Calculated properties

Formula  Space group  Theory  Remark  Highest optical phonon frequency at Γ [1/cm]
chalcopyrite CdSnP2  -  r2SCANh  without LO-TO splitting  354
Na2Pt(OH)6  R-3  r2SCAN+rVV10  without LO-TO splitting  3643
Li2CdTiO4  P2/c  r2SCANh  without LO-TO splitting  715
ordered MgSe0.2S0.8  I4/mmm  r2SCAN meta-GGA  without LO-TO splitting  358
ZnGaPS  R3m  HSE06+D3  without LO-TO splitting  393
wolframite-type ScTaO4  -  HSE06 hybrid DFT  without LO-TO splitting  840
CoAs2O6  P-31m  r2SCAN+U  without LO-TO splitting  742
chalcopyrite LiInTe2  I-42d  r2SCAN+rVV10  without LO-TO splitting  331